Calculated properties

* anatase TiO2:Y,W (2 Y and 1 W at Ti sites, 16-formula-unit cell), most stable of the configurations tested, unstressed, P1 space group, axes in the ideal anatase setting with a ≤ b: PBEsol (remark: not checked against measurements; includes local shifts around the defects) mean polar displacement of Ti along a 0.022 Å, mean polar displacement of Ti along b 0.014 Å, mean polar displacement of Ti along c 0.003 Å
* HCOOH* on hfac-precovered Ir(211) (1.6 hfac/nm²), 1.82 nm² cell, hfac: hexafluoroacetylacetonate: rev-vdW-DF2 (remark: this method missed its lab check on clean surfaces) adsorption energy (negative if bound) -1.45 eV
* fluorinated monoclinic HfO2(001) surface with 7.6 bridging F atoms per nm², surface Hf atom (bonded to 4 O and 2 F, and to N of the adsorbate; 1.1 Å below the adsorbate-free surface's top heavy atom) beside intact adsorbed NF3, θ = 0.95 nm⁻²: HSE06 ΔSCF on r2SCAN+rVV10 geometries (remark: its lab check passed, but had no case like this; one of several forms of this termination; the surface is metastable, as it has a lower form; at best metastable, as a reacted form is lower; less sure for a transition metal in a compound) core-level Hf 4f7/2 binding-energy shift (relative to the substrate's own line) 0.17 eV
* wurtzite aluminium nitride, aluminum-site magnesium neighboring aluminum-site lithium, charge 0, spin 3/2, about Cs symmetry, nucleus: Mg with 4 N at 2.00 to 2.08 Å, part of the defect, 2.08 Å from the atom with the most spin: r2SCAN on HSE06 geometries quadrupole coupling eQVzz/h of ²⁵Mg 11.1 MHz, net spin on the atom (in its Voronoi cell) 0.013 electrons
* hydroxylated monoclinic ZrO2 (-111) facet with 4.5 μ-OH groups per nm², N atom (in C4H11N2Zr; bonded to 2 C and Zr) of the adsorbed product of the step O-Zr(NMe2)3* → O-Zr(NMe2)(NMeCH2)* + HNMe2 (earlier: Zr(NMe2)4 binds at O-H and loses NMe2 as HNMe2), θ = 0.75 nm⁻²: r2SCAN ΔSCF on r2SCAN+rVV10 geometries (remark: not checked against measurements; the product may have lower forms) core-level N 1s binding-energy shift (relative to N bonded to 2 C and Zr in gaseous Zr(NMe2)4) -0.95 eV, initial-state part of the N 1s shift (relative to N bonded to 2 C and Zr in gaseous Zr(NMe2)4) 0.13 eV, final-state (screening) part of the N 1s shift (relative to N bonded to 2 C and Zr in gaseous Zr(NMe2)4) -1.08 eV
* a-InGaZnO (In:Ga:Zn = 4:1:1), 12 Zn atoms, melt-quench model no. 7, without defects: LAK on r2SCAN geometries (remark: such values missed their lab check; a learned potential made the glass) mean size of the quadrupole coupling C_Q of ⁶⁷Zn (over all) 22.3 MHz, mean size of the quadrupole coupling C_Q of ⁶⁷Zn (over the 8 bonded to 4 O) 21.7 MHz, mean size of the quadrupole coupling C_Q of ⁶⁷Zn (over the 3 bonded to 5 O) 15.6 MHz
* a shorted capacitor of wurtzite AlN (0001) between Ru(0001) electrodes, 8 cation planes thick, hcp Ru strained to fit the film, abrupt single-domain model, with 1/3 N added for each outermost cation at its top interface, polarized toward the top interface, at the interface that the polarization points away from: r2SCAN+rVV10 (remark: not checked against measurements) distance from the film's outermost cations to the electrode's first plane 2.64 Å, buckling of the electrode's first plane 0.07 Å, Bader charge of the nearer half of the electrode 2.94 e/nm², mean Bader charge of the film's outermost N -2.08 e, greatest height of the film's N beyond its outermost cations 0.58 Å
* bare Ru(0001) surface, one impact of a neutral 50 eV Ar atom, perpendicular incidence, impact site 0.1 Å from the centre of the largest hollow among the top atoms, path missing one top Ru by 1.46 Å and another top Ru by 1.58 Å, slab temperature 0 K, at the time of peak projectile force: r2SCAN (remark: not checked against measurements; one trajectory, not a mean) potential energy (relative to the slab at rest and the projectile far away) 25.10 eV
* SnCl2 + PH3 → Sn(PH2)Cl + HCl (gas-phase protonolysis): PW6B95-D3(BJ)//ωB97X-D3(BJ) (remark: the same calculation in ωB97M-V missed its lab check on activation energies; the saddle lies below the separated products) activation enthalpy at 298 K (from separated reactants, singlet path) 78.1 kJ/mol
* a Si dangling bond (backed by three N) with As in place of the Si near the interface of SiO2 on Si3N4, 6.8 Å into the amorphous Si3N4 from interface 1: HISS (remark: one site in one model; shallow levels aren't counted) stable charge with the Fermi level at the VBM of amorphous Si3N4 2 e, stable charge with the Fermi level at the CBM of amorphous Si3N4 -2 e
* amorphous InGaZnO4 bearing 6.9 OH groups per square nanometer, surface O atom (bonded to Ga, and to Sn of the adsorbate; 0.7 Å above the adsorbate-free surface's top heavy atom) beside the adsorbed product of the step O-H* + O-Sn(NMe2)3* → (O)2Sn(NMe2)2* + HNMe2 (earlier: Sn(NMe2)4 binds at O-H and loses NMe2 as HNMe2), θ = 0.86 nm⁻²: PBEsol ΔSCF on r2SCAN+rVV10 geometries (remark: its lab check passed, but had no case like this; one small patch, and a learned potential made the glass; the surface is metastable, as it has a lower form; the product may have lower forms) core-level O 1s binding energy (from the vacuum level of the adsorbate-free surface, calibrated to one measured line) 534.71 eV, core-level O 1s binding-energy shift (relative to the substrate's own line) 0.07 eV
* cubic zinc telluride (ZnTe) (F-43m), zinc-site gadolinium: r2SCAN+rVV10 with HSE06 band edges + a polaron self-interaction correction (remark: a charge may not be stable; this method missed its lab check on levels) zero phonon line (hole capture at charge 0) 1.79 eV, relaxation energy (hole capture at charge 0) 0.34 eV, mean phonon energy (hole capture at charge 0) 16 meV, lower bound on the Huang Rhys factor (hole capture at charge 0) 21.3, classical barrier to nonradiative capture (hole capture at charge 0) 1.57 eV, emission width at 300 K (hole capture at charge 0) 0.32 eV